With r2SCANh, we obtain for Pb3Cd2O8 (P63mc, #186) a theoretical band-gap energy of 1.13 eV. With r2SCAN, we obtain for HfPtSi (F-43m, #216) a magnetization M of 0.00 μB/atom.